Simulation summary

the gas-phase dissociation ScMe2(OH) → ScMe(OH) + CH3 by r²SCAN-D4//ωB97X-D3(BJ) (remark: not checked against measurements) → bond dissociation energy at 0 K 2.70 eV
dissociation of gaseous PI into P and I atoms by r²SCAN-D4//ωB97X-D3(BJ) (remark: not checked against measurements) → bond dissociation energy at 0 K 2.34 eV
dissociation of CrOBr2 into CrOBr and Br in the gas phase by r²SCAN-D4//ωB97X-D3(BJ) (remark: not checked against measurements) → bond dissociation energy at 0 K 3.27 eV
bond scission in a free Cu(CO)2 molecule to form Cu(CO) and CO by ωB97M-V//ωB97X-D3(BJ) (remark: not checked against measurements) → bond dissociation energy at 0 K 1.00 eV
gas-phase dissociation SnMe2(vinyl) → SnMe2 + C2H3 by PBE0-D3(BJ)//ωB97X-D3(BJ) (remark: not checked against measurements) → bond dissociation energy at 0 K 2.03 eV
bond scission in a free PtBr(CO) molecule to form PtBr and CO by CCSD(T)//ωB97X-D3(BJ) (remark: not checked against measurements) → bond dissociation energy at 0 K 2.51 eV
gas-phase dissociation GaMe2(SiCl3) → GaMe(SiCl3) + CH3 by PBE0-D3(BJ)//ωB97X-D3(BJ) (remark: not checked against measurements) → bond dissociation energy at 0 K 3.07 eV
gas-phase dissociation TaCl2(OEt) → TaCl2 + OEt by CCSD(T)//ωB97X-D3(BJ) (remark: not checked against measurements; a ground state's spin is unsure; a structure keeps a stray imaginary mode) → bond dissociation energy at 0 K 5.21 eV
dissociation of BH(OH) into B(OH) and H in the gas phase by ωB97M-V//ωB97X-D3(BJ) (remark: not checked against measurements) → bond dissociation energy at 0 K 2.22 eV
dissociation of SiBr3I into SiBr2I and Br in the gas phase by PBE0-D3(BJ)//ωB97X-D3(BJ) (remark: not checked against measurements) → bond dissociation energy at 0 K 3.62 eV
gas-phase dissociation PMe2(NEt2) → PMe(NEt2) + CH3 by r²SCAN-D4//ωB97X-D3(BJ) (remark: not checked against measurements) → bond dissociation energy at 0 K 2.63 eV
gas-phase dissociation MgH(OiPr) → Mg(OiPr) + H by CCSD(T)//ωB97X-D3(BJ) (remark: not checked against measurements) → bond dissociation energy at 0 K 2.96 eV